Calculated properties

Crystal & Case & Theory & Remark & Initial-state In 1s binding-energy shift (relative to its element's mean in the defect-free film) [eV] & Initial-state In 1s binding-energy shift (relative to the same atom without the defect) [eV] \\
\hline
amorphous InGaZnO4 & In atom (bonded to 4 O; 3.64 Å from the defect) at interstitial H (charge +1; as a hydroxyl; nearest metals Zn at 2.5 Å, Ga at 2.5 Å, In at 2.6 Å, In at 3.4 Å and In at 3.4 Å) & r²SCAN & not checked against measurements; a learned potential made the glass; without the cell's charged background, about 0.2 eV higher per unit of positive charge; with the core hole its sign may differ & -0.05 & 0.09 \\